Calculated properties

r²SCAN+rVV10 predicts that Sr2SiS4 (P2_1) has a binding energy of the indirect exciton with the ions' screening of 0.2313 eV, a binding energy of the lowest exciton with the ions' screening of 0.2313 eV, a radius of the lowest exciton with the ions' screening of 4.0 Å, a phonon energy under which nine tenths of the ions' screening lies of 70 meV and a share by which the ions weaken the binding of the lowest exciton, be it direct or indirect of 43 %.
r²SCAN+rVV10 gives K2SnAs2S6 (P-3) a binding energy of the indirect exciton with the ions' screening of 0.1146 eV, a binding energy of the lowest exciton with the ions' screening of 0.1146 eV, a radius of the lowest exciton with the ions' screening of 7.4 Å, a phonon energy under which nine tenths of the ions' screening lies of 45 meV and a share by which the ions weaken the binding of the lowest exciton, be it direct or indirect of 41 %.
r²SCAN+rVV10 gives tetragonal SiS2 (I-42d) a binding energy of the indirect exciton with the ions' screening of 0.1202 eV, a binding energy of the lowest exciton with the ions' screening of 0.1202 eV, a radius of the lowest exciton with the ions' screening of 8.6 Å, a phonon energy under which nine tenths of the ions' screening lies of 73 meV and a share by which the ions weaken the binding of the lowest exciton, be it direct or indirect of 34 %.